Computed values

We ran r²SCAN on the (10-10) surface of ScAgSn in P63mc (7.9 Å film) and found that its mean nearest-neighbour (NN) spacing is 2.833 Å, its slab thickness d between the centres of the outermost atoms is 6.758 Å and its min. internuclear distance is 2.756 Å. We ran r²SCAN on a ReO₃(10-10) slab in P6/mmm, #191 (t_film = 9.3 Å) and found that its mean nearest-neighbour (NN) spacing is 1.958 Å, its slab thickness d between the centres of the outermost atoms is 8.303 Å and its min. internuclear distance is 1.861 Å. We ran r²SCAN on the (100) surface of HfRuNiSi2 in I-4m2 (3.8 Å film) and found that its mean nearest-neighbour (NN) spacing is 2.308 Å, its slab thickness d between the centres of the outermost atoms is 3.353 Å and its min. internuclear distance is 2.209 Å. We ran GGA-PBEsol on a RuGdO₄(001) slab in P2₁/c, #14 (t_film = 10.8 Å) (remark: not the ground state; doubtful) and found that its mean nearest-neighbour (NN) spacing is 1.955 Å, its slab thickness d between the centres of the outermost atoms is 10.08 Å and its min. internuclear distance is 1.814 Å.